MgHgSiS4 [I-4] by r2SCAN+rVV10 -> enthalpy of formation -0.85 eV per atom